Computed values

Crystal & Symmetry & System & Functional & Remark & Result \\
\hline
bare NiSi(010), in the setting Pnma, whose b is the shortest axis & - & surface Si atom (bonded to 6 Ni and Si, and to Mo of the adsorbate; 1.1 Å below the adsorbate-free surface's top heavy atom) beside intact adsorbed MoO2Cl2, coverage 0.89 per nm² & r²SCAN on r²SCAN+rVV10 geometries & the thin slab distorts; the surface is metastable, as it has a lower form & net Bader charge of the silicon atom in the ground state 0.36 e; Bader charge on Si in the core-hole state, including the charge of the hole -0.45 e \\
bare AlN(10-10) & - & Si atom (bonded to 3 C and Cl) of intact adsorbed SiMe3Cl, coverage 1.08 per nm² & r²SCAN on r²SCAN+rVV10 geometries & at best metastable, as a reacted form is lower & net Bader charge of the silicon atom in the ground state 2.79 e; Bader charge on Si in the core-hole state, including the charge of the hole 1.81 e; core-hole-induced increase in the adsorbate's Bader electron count (overestimates CT) 0.17 \\
OH- and H-passivated Si(100)-2×1 (one of each per dimer, OH lining one side of the row and H the other) & - & surface Si atom (bonded to H and 2 Si, and to C of the adsorbate; 1.4 Å below the adsorbate-free surface's top heavy atom) beside reacted EtCOOH (inserted into a surface Si-Si bond), adsorbate coverage of 0.85 per nm² & r²SCAN on r²SCAN+rVV10 geometries & other products may be lower & net Bader charge of the silicon atom in the ground state 1.22 e; Bader charge on Si in the core-hole state, including the charge of the hole -0.08 e \\
4H-SiC & - & W at an interstitial site ($\mathrm{W_{i}}$), 4H structure, net charge 0 & DFT-r2SCAN & - & QTAIM charge of a single Si atom 4.0 Å away from the defect centre 2.79 e \\
β-Si3N4(0001) with 6.0 NH2 and 6.0 NH per nm² & - & Si atom (in Cl2Si; bonded to 2 Cl, and to 2 N of the surface) of the adsorbed product of the step N-H* + N-SiCl3* → (N)2SiCl2* + HCl (earlier: SiCl4 binds at N-H and loses Cl as HCl), coverage 0.67 per nm² & r²SCAN on r²SCAN+rVV10 geometries & the product may have lower forms & net Bader charge of the silicon atom in the ground state 2.98 e; Bader charge on Si in the core-hole state, including the charge of the hole 2.68 e; core-hole-induced increase in the adsorbate's Bader electron count (overestimates CT) 0.66 \\
amorphous SiO$_2$ surface at a coverage of 4.1 OH per nm² & - & surface Si atom (bonded to 4 O, and to N of the adsorbate; 1.4 Å below the adsorbate-free surface's top heavy atom) beside intact adsorbed Hf(NEtMe)4, adsorbate coverage of 0.69 per nm² & r²SCAN on r²SCAN+rVV10 geometries & one small patch, and a learned potential made the glass; the surface is metastable, as it has a lower form; at best metastable, as a reacted form is lower & net Bader charge of the silicon atom in the ground state 3.20 e; Bader charge on Si in the core-hole state, including the charge of the hole 3.25 e \\
pristine RuAl(110) & - & Si atom (in SiH; bonded to H, and to 2 Ru of the surface) of reacted SiH3Cl (split into SiH (on Ru), 2 × H (on Ru) and Cl (on Al and Ru)), adsorbate coverage of 1.00 per nm² & r²SCAN on r²SCAN+rVV10 geometries & other products may be lower & net Bader charge of the silicon atom in the ground state 1.14 e; Bader charge on Si in the core-hole state, including the charge of the hole -0.01 e; core-hole-induced increase in the adsorbate's Bader electron count (overestimates CT) 1.80 \\
bare Ru(0001) slab & - & Si atom (in C3H9Si; bonded to 3 C, and to 3 Ru of the surface) of reacted SiMe3Cl (split into C3H9Si (on Ru) and Cl (on Ru)), adsorbate coverage of 0.99 per nm² & r²SCAN on r²SCAN+rVV10 geometries & other products may be lower & net Bader charge of the silicon atom in the ground state 2.09 e; Bader charge on Si in the core-hole state, including the charge of the hole 1.13 e; core-hole-induced increase in the adsorbate's Bader electron count (overestimates CT) 1.03 \\
bare CoSi2(111), ending in a Si-Co-Si trilayer & - & surface Si atom (bonded to 3 Co and 2 Si, and to Si of the adsorbate; level with the adsorbate-free surface's top heavy atom) beside intact adsorbed SiH2, coverage 0.91 per nm² & r²SCAN on r²SCAN+rVV10 geometries & - & net Bader charge of the silicon atom in the ground state 0.38 e; Bader charge on Si in the core-hole state, including the charge of the hole -0.64 e \\
amorphous InGaZnO4 with 6.9 OH per nm² & - & Si atom (in Cl5Si2; bonded to 2 Cl and Si, and to O of the surface) of the adsorbed product of the step O-H* + Si2Cl6 → O-Si(SiCl3)Cl2* + HCl (SiCl3 = trichlorosilyl), coverage 0.86 per nm² & r²SCAN on r²SCAN+rVV10 geometries & one small patch, and a learned potential made the glass; the surface is metastable, as it has a lower form; the product may have lower forms & net Bader charge of the silicon atom in the ground state 2.36 e; Bader charge on Si in the core-hole state, including the charge of the hole 1.68 e; core-hole-induced increase in the adsorbate's Bader electron count (overestimates CT) 0.28 \\
Si$_2$N$_2$O & Cmc2$_1$, orthorhombic & oxygen divacancy ($\mathrm{V_{O}}$–$\mathrm{V_{O}}$), defect charge of +2 & DFT-r2SCAN & the vacancy's electrons may be shared out unevenly & average net Bader charge of 2 silicon atoms at a distance of 2.5 Å from the defect centre 2.30 e; average net Bader charge of 2 nitrogen atoms at a distance of 2.6 Å from the defect centre -2.28 e; average net Bader charge of 2 nitrogen atoms at a distance of 2.8 Å from the defect centre -2.29 e; average net Bader charge of 2 nitrogen atoms at a distance of 2.9 Å from the defect centre -2.29 e; average net Bader charge of 2 silicon atoms at a distance of 3.3 Å from the defect centre 2.95 e; average net Bader charge of 2 nitrogen atoms at a distance of 4.1 Å from the defect centre -2.29 e \\